DFT results

| formula | space group | case | theory | remark | result |
|---|---|---|---|---|---|
| Ba$_2$ZnNAs | P2$_1$/m | Cu replacing Zn, 1/8 substitution | AM05 | - | calculated widest gap near the Fermi level 0.523 eV; calculated gap between filled and empty levels 0.000 eV |
| MgTiPd | P4/nmm | Nb substituting for Ti, 1 in 8 | HSE | - | substitution energy 0.28 eV |
| Bi$_2$Se$_3$(100) | P2$_1$/m | film thickness 7.2 Å | r²SCAN | - | surface energy 0.11 J/m2 |
| Sc$_6$Ga$_2$N(111) | Fm$\bar{3}$m | film thickness 20.1 Å | LDA | doubtful: it includes the strain energy of another functional's geometry | surface energy 1.53 J/m2 |
| Mg$_2$YCu$_2$Ge$_2$(11$\bar{2}$0) | R$\bar{3}$m | film thickness 4.2 Å | r²SCAN | - | density of states within about 0.2 eV of the Fermi level 0.538 states/eV per atom |
| Zr$_2$NbSi$_2$(100) | P4/mbm | film thickness 10.3 Å | HSEsol | doubtful: it includes the strain energy of another functional's geometry | surface energy 2.92 J/m2 |
| HfZrNb2Si2 | I4mm | (100) surface, 7.6 Å film | PET-OMAD-S (machine-learned potential) | - | surface energy 2.35 J/m2 |
| Y$_4$N$_2$SSe$_2$ | C2/m | - | r²SCAN | - | onset of strong absorption (10 per μm) 3.123 eV; reflectance at 589 nm 21.94 %; refractive index at 589 nm 2.762; extinction coefficient at 589 nm 0.013; refractive index at 193 nm 2.155; extinction coefficient at 193 nm 1.610 |
| BaSrZn$_2$Sn$_2$ | P$\bar{3}$m1 | - | optB88-vdW | doubtful: it includes the strain energy of another functional's geometry | energy of formation -0.56 eV/atom |
| ZrTiAg | I4mm | - | PET-OMat-S (machine-learned potential) | without LO-TO splitting | top optical phonon 246 cm-1 |
| AgInTe2 | I-42d | Gd substituting for Ag, 1 in 8 | PBEsol+U | doubtful | net spin moment of the cell 7.627 μB; largest spin moment on one atom 7.021 μB |
| MoTe$_2$ | P$\bar{6}$m2 | - | rVV10 | - | hole mass (harmonic mean over directions) 0.915 m_e |
| In$_2$MnZr$_2$S$_6$ | C2/m | Zn replacing In, 1/6 substitution | r²SCAN | not the ground state | substitution energy 1.10 eV |
| TaMo | P4mm | neutral Ta monovacancy (next to 8 Mo), 24-atom simulation cell | GGA-PBEsol | - | density of states within about 0.4 eV of the Fermi level 0.830 states/eV per atom |
| Ga$_2$TeS | Cm | Zn replacing Ga (site 1 of 6), 1/18 substitution | r2SCAN+D3(BJ) | doubtful | net spin moment of the cell 0.500 μB; largest spin moment on one atom 0.074 μB |
| Ti$_2$NbMoC$_4$(11$\bar{2}$0) | R$\bar{3}$m | film thickness 7.7 Å | HISS | - | work function 3.95 eV |
| HfSn2Se6 | R-3 | sheet, 1 layer | mBEEF | - | ionization energy 6.65 eV |
| FeIrPt6 | C2/m | Co atom occupying a Fe lattice site, substitution level 1/4 | GGA-PBEsol | - | density of states within about 0.4 eV of the Fermi level 1.018 states/eV per atom; spin polarisation near the Fermi level -0.77 %; net spin moment of the cell 16.98 μB; largest spin moment on one atom 3.185 μB |
| Ga$_6$P$_5$Sb | Cm | Pb replacing Ga (site 1 of 4), 1/18 substitution | TM | doubtful: it includes the strain energy of another functional's geometry | substitution energy 1.66 eV |
| RuPt$_{14}$Pd | P4/mmm | neutral Pt monovacancy (site 5 of 5), vs. pure elements, 32 atoms/cell | HSE | doubtful: it includes the strain energy of another functional's geometry | defect formation energy 0.98 eV |
| MgHg$_2$Zn$_2$Se$_5$ | I$\bar{4}$m2 | Cu replacing Zn, 1/10 substitution | HSE | - | calculated widest gap near the Fermi level 0.690 eV; calculated gap between filled and empty levels 0.341 eV; net spin moment of the cell 1 μB; largest spin moment on one atom 0.425 μB |
| Sr$_3$Co$_2$O$_4$Cl$_2$(101) | I4/mmm | film thickness 3.8 Å | LDA | doubtful: it includes the strain energy of another functional's geometry | surface energy 1.18 J/m2 |
| Zr$_4$SnC$_2$Sb | P$\bar{6}$m2 | - | r²SCAN | - | density of states within about 0.4 eV of the Fermi level 0.403 states/eV per atom |
| Hf$_4$SiN$_2$ | Cmcm | Ge replacing Si, 1/4 substitution | GGA-PBEsol | - | density of states within about 0.4 eV of the Fermi level 0.372 states/eV per atom |
| Sb4Te3 | R-3m | (11-20) surface, 4.3 Å film | GGA-PBEsol | - | surface energy 0.34 J/m2 |
| PdAu$_4$In | C2/m | - | GGA-PBEsol | - | lowest optical phonon at the zone centre (negative if imaginary) 63.55 cm⁻¹ |
| Fe2Pt | Fd-3m | Ir substituting for Pt, 1 in 8 | rMS-RPBEl | doubtful: it includes the strain energy of another functional's geometry | substitution energy 0.68 eV |
| Ti$_2$Fe$_3$Pt$_4$(001) | C2/m | film thickness 23.0 Å | HISS | - | calculated band gap 0.00 eV |
| VPd$_6$Cu$_5$(010) | Cmmm | film thickness 17.5 Å | HSE | - | calculated band gap 0.00 eV |
| Cu$_2$ZnIn$_2$S$_5$ | Cm | - | HSE | - | calculated band gap 1.17 eV |
| MnFe$_2$Ga(010) | Immm | film thickness 6.0 Å | HISS | doubtful | work function 4.45 eV |
| Ba$_2$UMnO$_6$ | Fm$\bar{3}$m | W replacing U, 1/4 substitution | HISS | - | calculated gap between filled and empty levels 2.107 eV; net spin moment of the cell 20 μB; largest spin moment on one atom 4.128 μB |